Computed values

formula	symmetry	case	method	¹⁷O hyperfine coupling (Axx + Ayy + Azz)/3 [MHz]	b(¹⁷O) in A∥ = a + 2b [MHz]	¹⁷O quadrupolar coupling constant CQ [MHz]	integrated spin magnetization in the atom's Voronoi volume [electrons]
alpha-quartz SiO2	P3221	C on Si's site next to a vacancy of O, charge -1, spin 1/2, about C1 symmetry, nucleus: O with 1 C at 1.38 Å and 1 Si at 1.64 Å, 1.38 Å from the atom with the most spin	PBEsol on HSE06 geometries	-22.2	-13.2	-9.20	0.082